| formula | system | method | remark | result |
|---|---|---|---|---|
| HCOOH on β-Si3N4(0001) with surface coverages of 6.0 OH/nm² and 6.0 NH/nm² | non-dissociative adsorption, θ = 0.67 nm⁻² | r2SCAN+rVV10 | the surface is metastable, as it has a lower form | deformation energy of the substrate 0.20 eV; adsorbate deformation energy 0.04 eV; interaction energy between the deformed adsorbate and the deformed surface -0.97 eV; E_ads,nl (nonlocal dispersion part of the adsorption energy) -0.15 eV; zero-point vibrational energy difference upon adsorption 0.05 eV; largest harmonic wavenumber of the adsorbed species 3233 cm-1 |
| Si(NMe2)4 adsorbed on hydroxylated α-Al2O3(0001), with 15.3 bridging OH per nm² | coverage 0.73 per nm², intact | r2SCAN+rVV10 | - | deformation energy of the substrate 0.06 eV; adsorbate deformation energy 0.28 eV; interaction energy between the deformed adsorbate and the deformed surface -1.23 eV; E_ads,nl (nonlocal dispersion part of the adsorption energy) -0.63 eV |
| MoCl5 adsorbed on bare monoclinic WO3(001) | coverage 0.92 per nm², intact | r2SCAN+rVV10 | - | deformation energy of the substrate 0.39 eV; adsorbate deformation energy 0.63 eV; interaction energy between the deformed adsorbate and the deformed surface -2.44 eV; E_ads,nl (nonlocal dispersion part of the adsorption energy) -0.55 eV; zero-point vibrational energy difference upon adsorption 0.03 eV; largest harmonic wavenumber of the adsorbed species 411 cm-1 |
| atomic O adsorbed on Ge(111), with one H on each top Ge atom | surface concentration 0.80E14 cm-2 | r2SCAN+rVV10 | at best metastable, as a reacted form is lower in r2SCAN+rVV10; a bond of the surface opens | deformation energy of the substrate 1.37 eV; interaction energy between the deformed adsorbate and the deformed surface -5.96 eV; E_ads,nl (nonlocal dispersion part of the adsorption energy) -0.08 eV; zero-point vibrational energy difference upon adsorption 0.08 eV; largest harmonic wavenumber of the adsorbed species 806 cm-1 |
| hydroxylated monoclinic HfO2(-111) (2.3 terminal OH and 2.3 bridging OH per nm²) with adsorbed SiF4 | non-dissociative adsorption, θ = 0.76 nm⁻² | r2SCAN+rVV10 | - | deformation energy of the substrate 1.77 eV; adsorbate deformation energy 4.13 eV; interaction energy between the deformed adsorbate and the deformed surface -8.19 eV; E_ads,nl (nonlocal dispersion part of the adsorption energy) -0.37 eV; zero-point vibrational energy difference upon adsorption 0.04 eV; largest harmonic wavenumber of the adsorbed species 854 cm-1 |
| OH on the pristine trigonal α-quartz SiO2 (0001) surface closed by siloxane bridges | non-dissociative adsorption, θ = 0.70 nm⁻² | r2SCAN+rVV10 | a bond of the surface opens | deformation energy of the substrate 6.02 eV; adsorbate deformation energy 0.01 eV; interaction energy between the deformed adsorbate and the deformed surface -7.03 eV; E_ads,nl (nonlocal dispersion part of the adsorption energy) -0.02 eV; zero-point vibrational energy difference upon adsorption 0.15 eV; largest harmonic wavenumber of the adsorbed species 3887 cm-1 |
| TaCl5 adsorbed on the clean m-ZrO2(-111) surface | non-dissociative adsorption, θ = 0.75 nm⁻² | r2SCAN+rVV10 | - | deformation energy of the substrate 1.56 eV; adsorbate deformation energy 1.61 eV; interaction energy between the deformed adsorbate and the deformed surface -6.60 eV; E_ads,nl (nonlocal dispersion part of the adsorption energy) -0.66 eV; zero-point vibrational energy difference upon adsorption 0.02 eV; largest harmonic wavenumber of the adsorbed species 376 cm-1 |
| Mo(CO)6 adsorbed on Si(111), with one CH3 on each top Si atom | coverage 0.87 per nm², intact | r2SCAN+rVV10 | - | deformation energy of the substrate 0.00 eV; adsorbate deformation energy 0.00 eV; interaction energy between the deformed adsorbate and the deformed surface -0.34 eV; E_ads,nl (nonlocal dispersion part of the adsorption energy) -0.27 eV |
| MeCHO adsorbed on bare TiN(100) | non-dissociative adsorption, θ = 0.86 nm⁻² | r2SCAN+rVV10 | - | deformation energy of the substrate 1.25 eV; adsorbate deformation energy 2.55 eV; interaction energy between the deformed adsorbate and the deformed surface -5.24 eV; E_ads,nl (nonlocal dispersion part of the adsorption energy) -0.27 eV |
| Ta(NMe2)5 adsorbed on bare AlN(10-10) | non-dissociative adsorption, θ = 0.59 nm⁻² | r2SCAN+rVV10 | partly dissociated, with a bond stretched by over 18%; at best metastable, as a reacted form is lower in r2SCAN+rVV10 | deformation energy of the substrate 1.10 eV; adsorbate deformation energy 5.38 eV; interaction energy between the deformed adsorbate and the deformed surface -9.70 eV; E_ads,nl (nonlocal dispersion part of the adsorption energy) -1.15 eV |
| O2 adsorbed on bare Ru(0001) | coverage 0.99 per nm², intact | r2SCAN+rVV10 | a lower site may have been missed; at best metastable, as a reacted form is lower in r2SCAN+rVV10 | deformation energy of the substrate 0.12 eV; adsorbate deformation energy 1.55 eV; interaction energy between the deformed adsorbate and the deformed surface -3.94 eV; E_ads,nl (nonlocal dispersion part of the adsorption energy) -0.20 eV; zero-point vibrational energy difference upon adsorption 0.03 eV; largest harmonic wavenumber of the adsorbed species 620 cm-1 |
| HfCl4 adsorbed on the clean p(2×2) Si0.5Ge0.5(100) surface with buckled dimers | non-dissociative adsorption, θ = 0.82 nm⁻² | r2SCAN+rVV10 | one random arrangement of the alloy | deformation energy of the substrate 0.53 eV; adsorbate deformation energy 1.42 eV; interaction energy between the deformed adsorbate and the deformed surface -3.43 eV; E_ads,nl (nonlocal dispersion part of the adsorption energy) -0.42 eV; zero-point vibrational energy difference upon adsorption 0.01 eV; largest harmonic wavenumber of the adsorbed species 372 cm-1 |
| SiHCl3 adsorbed on bare W(110) | coverage 0.88 per nm², intact | r2SCAN+rVV10 | at best metastable, as a reacted form is lower in r2SCAN+rVV10 | deformation energy of the substrate 0.07 eV; adsorbate deformation energy 0.01 eV; interaction energy between the deformed adsorbate and the deformed surface -0.78 eV; E_ads,nl (nonlocal dispersion part of the adsorption energy) -0.53 eV; zero-point vibrational energy difference upon adsorption 0.01 eV; largest harmonic wavenumber of the adsorbed species 2286 cm-1 |
| NH3 on an otherwise clean Ni(111) surface | non-dissociative adsorption, θ = 1.20 nm⁻² | r2SCAN+rVV10 | - | deformation energy of the substrate 0.10 eV; adsorbate deformation energy 0.01 eV; interaction energy between the deformed adsorbate and the deformed surface -1.17 eV; E_ads,nl (nonlocal dispersion part of the adsorption energy) -0.17 eV; zero-point vibrational energy difference upon adsorption 0.10 eV; largest harmonic wavenumber of the adsorbed species 3534 cm-1 |
| MgCp2 adsorbed on bare β-Ga2O3(010) | non-dissociative adsorption, θ = 0.73 nm⁻² | r2SCAN+rVV10 | partly dissociated, with a bond stretched by over 18%; the surface is metastable, as it has a lower form | deformation energy of the substrate 1.72 eV; adsorbate deformation energy 3.63 eV; interaction energy between the deformed adsorbate and the deformed surface -8.65 eV; E_ads,nl (nonlocal dispersion part of the adsorption energy) -0.69 eV |
| MoF6 on unpassivated amorphous InGaZnO4 | non-dissociative adsorption, θ = 0.86 nm⁻² | r2SCAN+rVV10 | partly dissociated, with a bond stretched by over 18%; one small patch, and a learned potential made the glass; a bond of the surface opens | deformation energy of the substrate 3.95 eV; adsorbate deformation energy 4.92 eV; interaction energy between the deformed adsorbate and the deformed surface -11.61 eV; E_ads,nl (nonlocal dispersion part of the adsorption energy) -0.33 eV |
| MeCHO adsorbed on Mo(110), with half a layer of O in threefold hollows (2×1) | non-dissociative adsorption, θ = 0.89 nm⁻² | r2SCAN+rVV10 | - | deformation energy of the substrate 0.22 eV; adsorbate deformation energy 1.99 eV; interaction energy between the deformed adsorbate and the deformed surface -3.78 eV; E_ads,nl (nonlocal dispersion part of the adsorption energy) -0.38 eV |
| N2O/Cu2O(111), clean surface | non-dissociative adsorption, θ = 0.81 nm⁻² | r2SCAN+rVV10 | distant slab atoms move, so it may depend on the cell's size; the surface is metastable, as it has a lower form | deformation energy of the substrate 0.30 eV; adsorbate deformation energy 0.00 eV; interaction energy between the deformed adsorbate and the deformed surface -1.07 eV; E_ads,nl (nonlocal dispersion part of the adsorption energy) -0.12 eV; zero-point vibrational energy difference upon adsorption 0.03 eV; largest harmonic wavenumber of the adsorbed species 2389 cm-1 |
| OH adsorbed on fluorinated rutile SnO2(110), with 4.7 terminal F and 4.7 bridging F per nm² | coverage 0.78 per nm², intact | r2SCAN+rVV10 | - | deformation energy of the substrate 0.62 eV; adsorbate deformation energy 0.01 eV; interaction energy between the deformed adsorbate and the deformed surface -1.26 eV; E_ads,nl (nonlocal dispersion part of the adsorption energy) -0.14 eV; zero-point vibrational energy difference upon adsorption 0.10 eV; largest harmonic wavenumber of the adsorbed species 3285 cm-1 |
| NO on hydroxylated anatase TiO2(001) with 4.7 terminal OH per nm² | non-dissociative adsorption, θ = 0.78 nm⁻² | r2SCAN+rVV10 | the real surface's reconstruction is left out | deformation energy of the substrate 0.08 eV; adsorbate deformation energy 0.00 eV; interaction energy between the deformed adsorbate and the deformed surface -0.38 eV; E_ads,nl (nonlocal dispersion part of the adsorption energy) -0.14 eV; zero-point vibrational energy difference upon adsorption 0.04 eV; largest harmonic wavenumber of the adsorbed species 1947 cm-1 |
| substrate-free MoS2 monolayer with sulfur vacancies on 1/16 of its top-face S sites and adsorbed H2S | non-dissociative adsorption, θ = 0.72 nm⁻² | r2SCAN+rVV10 | - | deformation energy of the substrate 0.30 eV; adsorbate deformation energy 0.06 eV; interaction energy between the deformed adsorbate and the deformed surface -0.62 eV; E_ads,nl (nonlocal dispersion part of the adsorption energy) -0.29 eV; zero-point vibrational energy difference upon adsorption 0.10 eV; largest harmonic wavenumber of the adsorbed species 2220 cm-1 |
| TiBr4 on bare C54-phase TiSi2(001) | non-dissociative adsorption, θ = 0.64 nm⁻² | r2SCAN+rVV10 | partly dissociated, with a bond stretched by over 18%; the thin slab distorts; the surface is metastable, as it has a lower form | deformation energy of the substrate 0.49 eV; adsorbate deformation energy 4.21 eV; interaction energy between the deformed adsorbate and the deformed surface -9.50 eV; E_ads,nl (nonlocal dispersion part of the adsorption energy) -0.70 eV; zero-point vibrational energy difference upon adsorption 0.00 eV; largest harmonic wavenumber of the adsorbed species 432 cm-1 |
| HfF4 adsorbed on bare θ-TaN(0001), ending in Ta | coverage 1.12 per nm², intact | r2SCAN+rVV10 | the surface is metastable, as it has a lower form; at best metastable, as a reacted form is lower in r2SCAN+rVV10 | deformation energy of the substrate 0.72 eV; adsorbate deformation energy 3.46 eV; interaction energy between the deformed adsorbate and the deformed surface -6.39 eV; E_ads,nl (nonlocal dispersion part of the adsorption energy) -0.46 eV; zero-point vibrational energy difference upon adsorption 0.02 eV; largest harmonic wavenumber of the adsorbed species 635 cm-1 |
| Cl2 adsorbate on hydroxylated hexagonal wurtzite ZnO(10-10) with surface densities of 3.0 nm⁻² terminal OH, 3.0 nm⁻² bridging OH and 3.0 nm⁻² H2O | non-dissociative adsorption, θ = 0.75 nm⁻² | r2SCAN+rVV10 | - | deformation energy of the substrate 0.35 eV; adsorbate deformation energy 0.14 eV; interaction energy between the deformed adsorbate and the deformed surface -1.00 eV; E_ads,nl (nonlocal dispersion part of the adsorption energy) -0.21 eV; zero-point vibrational energy difference upon adsorption 0.02 eV; largest harmonic wavenumber of the adsorbed species 375 cm-1 |
| MeSO3H adsorbed on bare α-MoO3(010) | non-dissociative adsorption, θ = 0.77 nm⁻² | r2SCAN+rVV10 | - | deformation energy of the substrate 0.08 eV; adsorbate deformation energy 0.02 eV; interaction energy between the deformed adsorbate and the deformed surface -0.71 eV; E_ads,nl (nonlocal dispersion part of the adsorption energy) -0.28 eV |
| CpH adsorbed on bare NiSi(010), in the setting Pnma, whose b is the shortest axis | non-dissociative adsorption, θ = 0.89 nm⁻² | r2SCAN+rVV10 | the thin slab distorts; the surface is metastable, as it has a lower form | deformation energy of the substrate 0.25 eV; adsorbate deformation energy 2.41 eV; interaction energy between the deformed adsorbate and the deformed surface -5.31 eV; E_ads,nl (nonlocal dispersion part of the adsorption energy) -0.48 eV |
| HF on fluorinated cubic bixbyite Y2O3(111) at 9.3 F nm⁻² | non-dissociative adsorption, θ = 0.52 nm⁻² | r2SCAN+rVV10 | one of several forms of this termination; at best metastable, as a reacted form is lower in r2SCAN+rVV10 | deformation energy of the substrate 0.22 eV; adsorbate deformation energy 0.13 eV; interaction energy between the deformed adsorbate and the deformed surface -1.24 eV; E_ads,nl (nonlocal dispersion part of the adsorption energy) -0.08 eV; zero-point vibrational energy difference upon adsorption 0.08 eV; largest harmonic wavenumber of the adsorbed species 2718 cm-1 |
| AlHMe2 adsorbed on bare Ir(111) | non-dissociative adsorption, θ = 0.98 nm⁻² | r2SCAN+rVV10 | at best metastable, as a reacted form is lower in r2SCAN+rVV10 | deformation energy of the substrate 0.04 eV; adsorbate deformation energy 0.17 eV; interaction energy between the deformed adsorbate and the deformed surface -0.73 eV; E_ads,nl (nonlocal dispersion part of the adsorption energy) -0.37 eV |